DFT results

Ca2Pd2Ga in C2/c
functional: r²SCAN
states at the Fermi level per eV per atom of its element (Ca 3d): 0.14
states at the Fermi level per eV per atom of its element (Pd 4d): 0.078
states at the Fermi level per eV per atom of its element (Ga 4s): 0.025
states at the Fermi level per eV per atom of its element (Ga 4p): 0.43